crystal, symmetry, method, result
TlBa2PuO6, C2/m, r2SCAN+U, per-atom electron population of the occupied Pu(6d) states 1.8; occupied Pu 6d band center relative to the valence band maximum -3.75 eV; per-atom electron population of the occupied Pu(5f) states 4.7; occupied Pu 5f band center relative to the valence band maximum -2.45 eV; per-atom electron population of the occupied O(2p) states 4.8; occupied O 2p band center relative to the valence band maximum -2.59 eV
La2Co2GaC, Immm, DFT-r2SCAN, per-atom electron population of the occupied Ga(4s) states 1.2; band center ε_4s − EF of occupied Ga states -6.79 eV; per-atom electron population of the occupied Ga(4p) states 2.4; band center ε_4p − EF of occupied Ga states -2.25 eV; per-atom electron population of the occupied C(2p) states 3.2; band center ε_2p − EF of occupied C states -3.70 eV
LiCePu2S4, P2/m, DFT-r2SCAN, per-atom electron population of the occupied S(3p) states 4.5; band center ε_3p − EF of occupied S states -4.24 eV
C12H6Br4O4S, C2/c, r2SCAN+rVV10, per-atom electron population of the occupied C(2p) states 2.6; occupied C 2p band center relative to the valence band maximum -5.25 eV; per-atom electron population of the occupied H(1s) states 0.5; occupied H 1s band center relative to the valence band maximum -6.65 eV; per-atom electron population of the occupied O(2p) states 4.7; occupied O 2p band center relative to the valence band maximum -4.43 eV
TaRhB, Cmcm, DFT-r2SCAN, per-atom electron population of the occupied Ta(5d) states 3.8; band center ε_5d − EF of occupied Ta states -3.54 eV; per-atom electron population of the occupied Rh(4d) states 8.2; band center ε_4d − EF of occupied Rh states -2.85 eV; per-atom electron population of the occupied B(2p) states 2.6; band center ε_2p − EF of occupied B states -5.09 eV
Y5SbSe4, Immm, r2SCAN+rVV10, per-atom electron population of the occupied Y(4d) states 2.2; per-atom electron population of the occupied Sb(5s) states 1.4; band center ε_5s − EF of occupied Sb states -10.25 eV; per-atom electron population of the occupied Sb(5p) states 3.9; band center ε_5p − EF of occupied Sb states -3.22 eV; per-atom electron population of the occupied Se(4p) states 4.6
Ba2Ag3Zn2, Cmcm, DFT-r2SCAN, per-atom electron population of the occupied Ba(5p) states 6.0; band center ε_5p − EF of occupied Ba states -14.09 eV; per-atom electron population of the occupied Ag(4d) states 9.9; band center ε_4d − EF of occupied Ag states -5.05 eV; per-atom electron population of the occupied Zn(3d) states 10; band center ε_3d − EF of occupied Zn states -7.42 eV
KTl2LaBr6, P21/c, r2SCAN+rVV10, per-atom electron population of the occupied La(4f) states 0.2; occupied La 4f band center relative to the valence band maximum -1.11 eV; per-atom electron population of the occupied Br(4p) states 5.4; occupied Br 4p band center relative to the valence band maximum -1.44 eV
Fe2Ni6Ge, C2/m, DFT-r2SCAN, per-atom electron population of the occupied Ge(4p) states 3.4; band center ε_4p − EF of occupied Ge states -4.95 eV
Mn3Pt, I4/mmm, DFT-r2SCAN, per-atom electron population of the occupied Mn(3d) states 5.6; band center ε_3d − EF of occupied Mn states -3.37 eV; per-atom electron population of the occupied Pt(5d) states 9.1; band center ε_5d − EF of occupied Pt states -3.92 eV
SrAg7Zn5, Imm2, DFT-r2SCAN, per-atom electron population of the occupied Ag(4d) states 9.9; band center ε_4d − EF of occupied Ag states -5.07 eV; per-atom electron population of the occupied Zn(3d) states 10; band center ε_3d − EF of occupied Zn states -7.68 eV
MnAu3In, P21/m, DFT-r2SCAN, per-atom electron population of the occupied In(5p) states 2.7; band center ε_5p − EF of occupied In states -4.02 eV